Calculated properties

Formula	System	Theory	Remark	Migration barrier of the pair of substitutional S and a vacancy on Cu sites (along [-101]) [eV]	Migration barrier of the pair of substitutional S and a vacancy on Cu sites (along [1-21]) [eV]
S diffusion along the coincidence interface of Cu(111) with C-terminated 3C-SiC(-1-1-1)	13:9 coincidence cell, rotation angle 13.9°, SiC strained by -1.4% and -1.4%	RPBE	the same calculation in r2SCAN missed its lab check; an idealized interface; may depend on the cell's width	1.25	1.25